Calculations on BiLaSr (I4/mmm, tetragonal) with r2SCAN+rVV10 (remark: the magnetic order is undecided) yield a largest atomic moment of 0.37 μB, a magnetisation of 0.07 T, a size of the spin polarisation at Fermi level of 26 % and a lead of parallel spins over the best other order of 0.0 meV per magnetic atom.
With r2SCAN+U, we obtain for GaCuNa2O4 (P2/m, monoclinic) a largest atomic moment of 0.97 μB, a magnetisation of 0.00 T and a lead of parallel spins over the best other order of -21 meV per magnetic atom.